First-principles data

* ZnInGaO4 (R3m, rhombohedral), substitutional arsenic impurity at the oxygen site (AsO), ordered cell, site: O, coordination: 1 Ga + 3 Zn, charge: 0, unpaired electrons: 1, defect conc.: 1E+20 cm-3, directional avg.: HSE06 (partly with r²SCAN force constants) + T-matrix and Boltzmann transport (remark: the same calculation in r2SCAN missed its lab check; leaves out scattering by the defect's spin or reorientation; the real, disordered material conducts heat much less well) lattice contribution to thermal conductivity at 300 K including boundary scattering with Lb = 20 nm 4.42 W m⁻¹ K⁻¹, lattice contribution to thermal conductivity at 300 K including boundary scattering with Lb = 100 nm 6.48 W m⁻¹ K⁻¹, lattice contribution to thermal conductivity at 300 K including boundary scattering with Lb = 1000 nm 9.38 W m⁻¹ K⁻¹
* bixbyite In2O3, substitutional zinc impurity at the indium site (ZnIn), C2-symmetric In site, charge +3, 2 unpaired electrons, free-carrier scattering excluded, 1×10²⁰ defects cm⁻³: HSE06 (partly with r²SCAN force constants) + T-matrix and Boltzmann transport (remark: the same calculation in r2SCAN missed its lab check on dopants that give free carriers; leaves out scattering by the defect's spin or reorientation; rough, as an atom is too loosely held to be harmonic) lattice thermal conductivity κL at 300 K in the mass-only approximation for defect scattering 12.5 W m⁻¹ K⁻¹